First-principles data

monoclinic C6Cl2N2S4 in No. 14 / HSE06+D3(BJ) / calculated E_gap 1.29 eV
orthorhombic Ni2Te in No. 63, on the lattice of Ni2Se / rVV10 / electronic density of states near the Fermi level (within about 0.2 eV) 1.054 states/eV per atom